According to r²SCAN+D3(BJ), Hf2SnSSe5 [Cm] (+3% uniaxial strain along [010]) has a unit-cell edge length a of 6.488 angstrom, a lattice parameter b of 11.59 angstrom, a cell length c of 6.192 angstrom, a crystallographic density D_x of 6.438 g/cm³, a mean NN distance of 2.625 angstrom and a d_min(Hf–first shell) of 2.539 angstrom.

At the PBEsol level, MgTiIrGa [F-43m, #216] shows a unit-cell edge length a of 6.176 angstrom, a crystallographic density D_x of 9.422 g/cm³ and a mean NN distance of 2.674 angstrom.

At the r2SCAN level, LaAu2ZnAl [I-4m2, #119] shows a unit-cell edge length a of 4.293 angstrom, a cell length c of 11.39 angstrom, a crystallographic density D_x of 9.893 g/cm³ and a mean NN distance of 2.742 angstrom.

At the r2SCAN level, Pt5In [P2/m, #10] shows a unit-cell edge length a of 4.027 angstrom, a lattice parameter b of 3.960 angstrom, a cell length c of 6.309 angstrom, a crystallographic density D_x of 18.98 g/cm³, a mean NN distance of 2.788 angstrom and an average nearest-neighbor distance around In (CN = 12) of 2.827 angstrom.

According to HSE06, RbCl2 [I4/mmm, #139] has a unit-cell edge length a of 4.628 angstrom, a cell length c of 21.68 angstrom, a crystallographic density D_x of 2.237 g/cm³ and a mean NN distance of 2.744 angstrom.

According to r2SCAN, AcSCl [F-43m] (+0.5% biaxial strain in the (111) plane) has a unit-cell edge length a of 7.069 angstrom, a crystallographic density D_x of 5.538 g/cm³, a mean NN distance of 3.048 angstrom, a d_min(Cl–first shell) of 3.052 angstrom, a distance from Cl to its farthest first-shell neighbor of 3.064 angstrom and a lattice strain perpendicular to the (111) planes of -0.576 %.

At the PBEsol level, Mn3Mo [Immm] (-1.6% biaxial strain in the (001) plane) shows a unit-cell edge length a of 3.006 angstrom, a lattice parameter b of 3.914 angstrom, a cell length c of 7.986 angstrom, a crystallographic density D_x of 9.218 g/cm³, a mean NN distance of 2.468 angstrom and a d_min(Mo–first shell) of 2.467 angstrom.

According to r2SCAN, Ca2SSe [R-3m] (+0.75% uniaxial strain along [0001]) has a unit-cell edge length a of 4.108 angstrom, a cell length c of 20.34 angstrom, a crystallographic density D_x of 3.204 g/cm³, a mean NN distance of 2.898 angstrom, a d_min(Ca–first shell) of 2.881 angstrom and a distance from Ca to its farthest first-shell neighbor of 2.950 angstrom.